Computed values

- TlMoHCl₆ (space group P1): HSE06 calculated E_g^dir 1.78 eV
- Rb₈Ga₅H₁₅ (space group Fd3̄): r2SCAN calculated E_g^dir 3.24 eV
- LiCaGdSe₃ (space group C2/m): HSE06 calculated E_g^dir 2.22 eV
- C₁₄H₁₂B₂O₄ (space group P2₁/c): HSE06 calculated E_g^dir 3.41 eV, calculated energy gap including spin-orbit interaction 3.24 eV